Relaxed structures from a DFT study of Ge on In's site at the perfect screw dislocation in InP (F-43m)

They can include metastable forms and reference structures, such as a clean host or a free molecule. Learned potentials proposed many of the starting structures, and made any amorphous part.

The defect in the dipole's cell (GeIn287P288, charge +1), relaxed in r2SCAN:
576
Lattice="22.1075 -20.4519 2.0873 21.4886 20.4519 -2.0897 0 0 16.707" pbc="T T T"
In 31.322 10.639 -1.021
P 14.399 9.721 -0.797
P 28.897 9.837 -0.791
In 14.391 7.165 -0.706
P 26.505 6.394 -0.582
P 21.649 9.805 -0.567
In 16.805 10.59 -0.636
In 24.061 10.671 -0.608
P 16.805 13.147 -0.603
In 26.463 14.106 -0.635
P 19.25 6.377 -0.543
In 21.654 7.251 -0.521
P 24.053 13.229 -0.536
In 19.21 14.022 -0.508
In 19.277 3.827 -0.386
P 19.187 16.575 -0.344
In 21.587 17.459 -0.322
In 42.372 0.416 0.029
P 21.495 20.005 -0.022
P 28.828 -0.367 0.05
In 6.022 0.496 0.107
In 31.251 0.562 0.195
P 26.748 -3.809 0.398
In 14.701 -3.074 0.412
P 5.917 3.036 0.416
In 29.146 -2.924 0.544
In 37.416 3.752 0.45
P 35.01 2.83 0.635
P 12.35 -4.048 0.738
In 8.326 3.848 0.678
In 12.286 -6.566 0.819
P 8.329 6.417 0.782
P 31.627 -7.205 0.855
In 32.541 7.209 0.923
P 10.747 9.782 1.016
P 32.543 9.773 1.031
In 10.745 7.214 1.129
P 9.839 -7.255 1.185
In 34.029 -6.372 1.235
In 13.172 10.587 1.249
P 33.989 -3.775 1.336
In 30.136 3.915 1.331
P 30.095 6.451 1.256
In 27.694 10.697 1.328
P 13.231 2.891 1.377
P 15.615 6.339 1.419
P 27.698 13.259 1.417
P 11.154 -0.613 1.521
In 18.023 7.204 1.529
In 25.282 7.271 1.495
P 18.019 9.761 1.468
P 25.283 9.827 1.468
In 20.427 10.633 1.523
In 15.583 14 1.47
P 4.944 -3.787 1.646
In 36.433 -3.031 1.638
In 7.342 -2.878 1.565
In 15.626 3.78 1.58
P 22.873 6.409 1.575
P 20.418 13.188 1.58
In 22.826 14.059 1.571
P 27.735 2.852 1.663
P 20.492 2.968 1.734
In 22.882 3.859 1.73
P 22.792 16.612 1.749
Ge 27.715 0.464 1.948
P 36.241 -0.486 1.982
P 25.505 -0.348 2.043
In 13.462 0.383 2.002
P 18.212 -0.466 2.109
In 20.599 0.426 2.056
In 38.686 0.385 2.093
In 2.385 0.454 2.084
P 7.238 -0.357 2.173
P 20.806 -17.488 2.406
In 23.208 -16.601 2.413
P 23.132 -3.8 2.386
In 18.284 -3.015 2.383
In 25.543 -2.939 2.439
P 15.887 -3.895 2.525
P 38.647 2.923 2.506
In 4.718 3.875 2.522
P 23.181 -14.045 2.564
In 18.332 -13.256 2.606
In 25.589 -13.177 2.644
In 20.741 -9.815 2.613
P 20.741 -7.251 2.557
In 23.148 -6.369 2.564
P 15.92 -14.135 2.712
P 18.332 -10.694 2.667
P 25.588 -10.614 2.67
P 28.004 -7.179 2.72
In 15.892 -6.451 2.665
P 30.468 -3.749 2.707
In 11.039 -3.02 2.697
In 27.996 -9.744 2.813
P 9.553 3.125 2.838
In 33.8 3.781 2.833
In 13.481 -9.865 2.886
P 13.488 -7.31 2.922
In 30.425 -6.336 2.908
P 33.785 6.345 2.955
In 9.486 0.588 3.089
In 31.28 0.611 3.114
In 31.33 10.664 3.156
P 35.285 -7.307 3.3
In 8.628 -6.334 3.318
P 11.982 6.35 3.269
P 31.363 3.131 3.403
In 11.987 3.777 3.39
In 28.906 7.283 3.389
P 14.381 9.763 3.385
P 28.908 9.839 3.392
P 8.665 -3.76 3.516
In 32.848 -3.016 3.528
In 14.392 7.199 3.475
In 16.797 10.606 3.541
In 26.46 14.096 3.535
P 19.241 6.358 3.635
P 26.509 6.39 3.56
P 21.646 9.794 3.609
In 24.057 10.661 3.568
P 16.789 13.165 3.574
P 24.053 13.218 3.638
P 37.679 -3.896 3.699
P 16.853 2.919 3.717
In 26.512 3.834 3.726
In 21.646 7.239 3.657
In 19.199 14.033 3.672
In 3.704 -2.952 3.781
In 40.08 -3.018 3.839
P 24.106 3.006 3.83
In 19.257 3.803 3.796
P 19.166 16.588 3.838
P 28.937 -0.282 3.884
In 21.569 17.469 3.861
P 39.993 -0.469 4.114
P 21.852 -0.44 4.135
In 16.901 0.383 4.133
In 24.225 0.474 4.133
P 14.463 -0.486 4.247
P 3.534 -0.418 4.164
In 35.235 0.385 4.223
In 42.388 0.418 4.165
In 5.907 0.454 4.249
P 21.459 20.016 4.167
P 24.425 -17.452 4.482
In 19.571 -16.65 4.516
P 19.508 -3.869 4.477
In 21.903 -2.986 4.458
In 19.524 -6.424 4.642
P 26.727 -3.784 4.586
In 14.635 -3.032 4.586
In 29.107 -2.885 4.624
P 5.943 3.018 4.595
In 37.43 3.778 4.648
P 19.552 -14.092 4.678
P 26.801 -14.02 4.738
In 21.96 -13.212 4.658
P 21.955 -10.651 4.703
In 24.364 -9.78 4.744
P 17.12 -7.299 4.736
P 24.359 -7.215 4.673
P 32.909 -0.61 4.704
In 14.715 -13.278 4.836
In 17.122 -9.855 4.77
In 26.769 -6.356 4.776
In 29.209 -13.171 4.924
P 14.716 -10.726 4.929
P 29.208 -10.614 4.918
P 12.196 -3.779 4.887
P 35.027 2.892 4.851
In 8.325 3.963 4.9
P 31.635 -7.246 5.037
In 12.231 -6.373 4.988
P 8.315 6.497 4.973
In 32.551 7.219 5.093
In 31.628 -9.809 5.152
P 10.75 9.795 5.198
P 32.549 9.781 5.201
In 10.753 7.23 5.306
P 9.833 -7.221 5.365
In 34.085 -6.566 5.402
P 30.132 6.423 5.447
P 34.144 -4.045 5.488
In 13.171 10.595 5.467
In 27.683 10.697 5.499
P 13.212 2.829 5.589
In 30.135 3.863 5.561
P 15.608 6.316 5.59
P 18.017 9.756 5.637
P 25.28 9.81 5.637
P 27.679 13.251 5.595
In 7.366 -2.924 5.716
P 22.873 6.403 5.747
In 18.016 7.195 5.704
In 25.286 7.249 5.66
In 20.426 10.631 5.696
P 20.423 13.189 5.749
In 15.581 13.991 5.667
In 22.832 14.064 5.742
P 4.953 -3.803 5.815
In 36.499 -3.076 5.814
P 27.727 3.042 5.828
In 15.612 3.75 5.766
P 20.497 2.964 5.905
In 22.889 3.854 5.908
P 22.806 16.621 5.914
In 9.462 0.551 6.041
In 27.793 0.51 6.083
P 18.216 -0.478 6.197
P 36.552 -0.534 6.174
P 25.415 -0.403 6.236
In 20.601 0.418 6.181
P 7.122 -0.417 6.3
In 38.891 0.399 6.269
In 2.367 0.453 6.297
In 13.357 0.346 6.434
In 18.272 -3.022 6.539
P 20.803 -17.489 6.575
In 23.204 -16.607 6.582
P 23.112 -3.83 6.577
In 25.507 -2.942 6.644
P 23.182 -14.05 6.737
P 20.733 -7.26 6.741
In 23.139 -6.388 6.75
P 15.877 -3.907 6.655
P 38.685 2.926 6.679
In 4.713 3.875 6.672
In 18.337 -13.248 6.786
In 25.589 -13.177 6.82
P 25.582 -10.618 6.844
In 20.74 -9.819 6.794
In 15.892 -6.461 6.822
P 30.4 -3.774 6.824
P 15.927 -14.116 6.903
P 18.331 -10.69 6.852
P 27.988 -7.203 6.891
In 13.483 -9.862 7.021
In 27.995 -9.766 6.984
P 13.479 -7.305 7.017
P 32.935 -0.605 6.968
P 9.543 2.987 6.968
In 33.746 3.787 7.038
In 30.399 -6.344 7.059
In 11.044 -3.128 7.129
P 33.77 6.351 7.138
In 31.324 10.647 7.333
In 32.834 -3.121 7.444
P 11.968 6.344 7.443
In 8.607 -6.354 7.509
In 11.939 3.777 7.543
In 28.897 7.302 7.538
P 35.274 -7.299 7.559
P 11.155 -0.612 7.611
P 31.348 2.995 7.619
In 14.391 7.165 7.65
P 14.399 9.721 7.559
P 28.899 9.85 7.56
P 8.615 -3.796 7.73
In 16.805 10.59 7.719
In 24.064 10.667 7.738
In 26.464 14.106 7.717
P 19.254 6.374 7.809
P 26.497 6.427 7.754
In 21.66 7.248 7.832
P 21.652 9.803 7.785
P 16.804 13.147 7.753
P 24.055 13.226 7.813
In 19.209 14.022 7.847
P 37.668 -3.906 7.923
In 3.72 -2.938 7.948
P 16.886 2.933 7.897
In 26.508 3.877 7.923
In 40.066 -3.024 8.038
P 24.108 3.003 8.008
In 19.28 3.822 7.969
P 19.185 16.575 8.011
In 21.586 17.458 8.033
In 35.152 0.349 8.144
P 28.916 -0.41 8.24
P 3.62 -0.399 8.34
P 21.775 -0.437 8.32
In 17.11 0.405 8.299
In 24.162 0.458 8.284
P 21.493 20.004 8.332
P 14.778 -0.532 8.396
P 39.984 -0.48 8.373
In 42.371 0.415 8.382
In 6.022 0.497 8.461
In 31.252 0.559 8.541
In 21.873 -2.984 8.63
P 24.416 -17.449 8.659
In 19.593 -16.635 8.695
P 19.476 -3.866 8.652
In 21.969 -13.211 8.833
In 19.506 -6.423 8.819
P 26.75 -3.803 8.762
In 14.702 -3.072 8.763
In 29.158 -2.919 8.849
P 5.917 3.037 8.769
In 37.416 3.75 8.804
P 19.562 -14.083 8.854
P 26.804 -14.018 8.915
P 21.959 -10.655 8.88
In 17.107 -9.851 8.949
In 24.367 -9.786 8.924
P 17.099 -7.291 8.916
P 24.359 -7.228 8.853
In 14.701 -13.257 9.018
In 26.766 -6.36 8.952
P 35.013 2.829 8.988
In 8.326 3.85 9.031
In 29.206 -13.146 9.134
P 14.69 -10.694 9.106
P 29.212 -10.589 9.106
P 12.351 -4.045 9.091
P 8.328 6.418 9.136
P 31.625 -7.204 9.206
In 12.288 -6.562 9.172
In 31.637 -9.778 9.331
In 32.558 7.235 9.276
P 10.744 9.789 9.372
P 32.554 9.795 9.385
P 9.841 -7.247 9.538
In 10.743 7.22 9.484
In 34.025 -6.366 9.587
P 30.119 6.503 9.61
In 13.17 10.59 9.603
P 33.985 -3.77 9.687
P 13.233 2.891 9.732
In 30.129 3.975 9.684
In 27.696 10.704 9.681
P 15.619 6.337 9.773
In 25.283 7.284 9.846
P 18.022 9.759 9.821
P 25.284 9.839 9.82
P 27.699 13.265 9.77
In 15.579 14 9.824
In 7.343 -2.877 9.918
P 11.158 -0.611 9.874
In 15.63 3.779 9.935
P 22.878 6.407 9.927
In 18.028 7.202 9.882
In 20.43 10.631 9.876
P 20.42 13.187 9.932
In 22.829 14.055 9.924
P 4.945 -3.787 9.998
In 36.428 -3.031 9.991
P 27.749 3.019 9.992
P 20.496 2.966 10.088
In 22.891 3.853 10.082
P 22.793 16.609 10.102
P 36.245 -0.486 10.334
In 27.706 0.459 10.317
P 25.339 -0.421 10.406
In 13.469 0.383 10.355
In 20.592 0.422 10.408
In 38.688 0.385 10.446
In 2.383 0.454 10.438
P 18.204 -0.468 10.461
P 7.239 -0.356 10.526
P 23.098 -3.841 10.739
In 18.281 -3.017 10.737
P 20.806 -17.489 10.76
In 23.208 -16.602 10.767
In 25.495 -2.957 10.796
P 23.18 -14.046 10.918
P 20.724 -7.269 10.911
In 23.129 -6.396 10.919
P 15.885 -3.893 10.878
P 38.648 2.923 10.86
In 4.718 3.876 10.876
In 18.331 -13.262 10.96
In 25.588 -13.179 10.997
P 18.326 -10.702 11.021
P 25.587 -10.617 11.024
In 20.734 -9.828 10.967
In 15.894 -6.448 11.018
P 15.919 -14.138 11.065
P 28.001 -7.18 11.073
P 30.454 -3.747 11.053
In 11.041 -3.018 11.051
In 13.489 -9.854 11.24
In 27.994 -9.742 11.166
P 9.553 3.126 11.191
In 33.792 3.775 11.185
P 13.491 -7.301 11.275
In 30.42 -6.325 11.255
P 33.786 6.342 11.307
In 9.487 0.589 11.441
In 31.273 0.594 11.494
In 31.334 10.673 11.511
P 11.983 6.351 11.622
P 35.28 -7.304 11.653
In 8.63 -6.329 11.672
P 31.354 3.126 11.741
In 11.988 3.778 11.743
In 28.907 7.301 11.741
P 14.381 9.764 11.737
P 28.91 9.855 11.749
In 14.393 7.199 11.827
P 8.667 -3.756 11.87
In 32.829 -3.017 11.877
P 26.5 6.439 11.93
In 16.798 10.606 11.893
In 24.06 10.659 11.926
P 16.789 13.165 11.926
In 26.462 14.096 11.89
P 19.246 6.357 11.989
In 21.651 7.239 12.007
P 21.649 9.794 11.963
P 24.055 13.217 11.993
In 19.199 14.032 12.024
P 37.674 -3.895 12.053
In 3.705 -2.953 12.134
P 16.857 2.919 12.072
In 19.262 3.8 12.15
In 26.514 3.889 12.054
In 40.076 -3.018 12.194
P 24.119 3.006 12.182
P 19.166 16.588 12.191
In 21.57 17.467 12.214
P 29.026 -0.352 12.425
P 39.989 -0.469 12.471
P 3.534 -0.418 12.517
P 21.811 -0.445 12.509
In 16.907 0.383 12.492
In 42.385 0.417 12.52
In 24.18 0.461 12.477
P 21.46 20.014 12.52
P 14.468 -0.485 12.604
In 35.249 0.381 12.581
In 5.907 0.454 12.601
P 24.425 -17.452 12.836
P 19.497 -3.875 12.833
In 21.892 -2.991 12.807
In 19.571 -16.652 12.87
P 26.737 -3.79 12.928
In 14.638 -3.031 12.942
P 5.943 3.018 12.948
P 19.551 -14.094 13.033
In 21.959 -13.215 13.013
P 24.356 -7.224 13.025
In 19.518 -6.429 12.996
In 29.13 -2.878 13.006
In 37.43 3.779 13.001
P 26.801 -14.02 13.092
P 21.953 -10.656 13.058
In 17.121 -9.858 13.124
In 24.363 -9.785 13.098
P 17.116 -7.303 13.091
In 26.763 -6.351 13.125
P 32.933 -0.611 13.061
In 14.715 -13.281 13.19
P 12.197 -3.775 13.242
P 35.029 2.89 13.2
In 29.209 -13.169 13.278
P 14.715 -10.728 13.282
P 29.207 -10.611 13.271
In 12.234 -6.369 13.343
In 8.325 3.964 13.253
P 8.315 6.498 13.326
P 31.625 -7.229 13.396
In 32.55 7.216 13.441
In 31.623 -9.795 13.508
P 10.749 9.798 13.55
P 32.55 9.779 13.553
P 9.836 -7.213 13.721
In 10.752 7.232 13.657
In 34.079 -6.563 13.756
P 34.135 -4.044 13.838
P 30.13 6.422 13.795
In 13.171 10.596 13.819
P 13.213 2.829 13.941
In 30.132 3.862 13.892
P 15.608 6.316 13.942
In 27.683 10.699 13.858
In 25.285 7.256 14.035
P 18.018 9.756 13.989
P 25.28 9.816 14.005
In 20.427 10.631 14.049
P 27.679 13.253 13.953
In 15.581 13.99 14.019
In 7.367 -2.923 14.07
In 15.612 3.75 14.119
P 22.872 6.408 14.106
In 18.016 7.196 14.055
P 20.423 13.189 14.101
In 22.833 14.064 14.096
P 4.955 -3.803 14.169
In 36.491 -3.077 14.168
P 27.722 3.046 14.163
In 22.893 3.859 14.244
P 20.501 2.965 14.264
P 22.807 16.62 14.267
In 9.462 0.551 14.393
P 36.551 -0.536 14.54
In 27.789 0.519 14.475
P 18.216 -0.477 14.566
P 25.415 -0.407 14.577
In 20.601 0.42 14.559
In 38.89 0.399 14.629
P 7.123 -0.417 14.653
In 2.367 0.453 14.65
In 13.358 0.346 14.788
P 20.803 -17.49 14.93
In 23.204 -16.608 14.937
P 23.112 -3.831 14.926
In 18.272 -3.022 14.896
P 15.877 -3.907 15.012
In 25.51 -2.947 14.973
P 38.684 2.926 15.033
In 4.713 3.874 15.026
P 23.182 -14.051 15.092
In 18.337 -13.249 15.14
In 20.739 -9.819 15.148
P 20.731 -7.26 15.095
In 23.137 -6.389 15.098
In 25.589 -13.177 15.175
P 18.33 -10.69 15.207
P 25.582 -10.618 15.2
P 27.986 -7.202 15.242
In 15.892 -6.462 15.178
P 30.391 -3.755 15.216
P 15.927 -14.116 15.258
In 27.995 -9.765 15.337
P 32.919 -0.614 15.323
P 9.542 2.987 15.321
In 13.483 -9.864 15.375
P 13.48 -7.306 15.372
In 30.391 -6.332 15.426
In 33.747 3.779 15.385
In 11.044 -3.128 15.484
P 33.764 6.343 15.489
In 32.836 -3.131 15.803
P 11.968 6.343 15.793
P 35.274 -7.299 15.911
In 8.607 -6.353 15.864
In 11.939 3.776 15.895
In 28.897 7.289 15.888
P 11.154 -0.612 15.965
P 31.338 2.979 15.954
P 8.615 -3.795 16.085
P 37.667 -3.907 16.275
In 3.721 -2.939 16.302
P 16.885 2.934 16.251
In 26.507 3.834 16.261
In 40.066 -3.024 16.391
P 24.101 3.012 16.362
In 35.141 0.347 16.504
In 24.205 0.477 16.622
P 39.986 -0.481 16.73
P 3.621 -0.4 16.693
P 21.817 -0.429 16.693
In 17.105 0.407 16.66
P 14.775 -0.533 16.753
P 24.417 -17.449 17.013
In 19.593 -16.634 17.05
P 19.486 -3.86 17.008
In 21.885 -2.978 16.981
P 19.562 -14.082 17.208
In 21.969 -13.21 17.187
P 21.959 -10.652 17.234
P 24.359 -7.224 17.205
In 19.51 -6.419 17.173
P 26.805 -14.018 17.269
In 17.106 -9.85 17.304
In 24.366 -9.784 17.278
P 17.102 -7.289 17.271
In 26.767 -6.368 17.304
In 14.696 -13.261 17.372
In 29.207 -13.147 17.488
P 14.688 -10.697 17.46
P 29.213 -10.589 17.46
In 31.638 -9.78 17.685
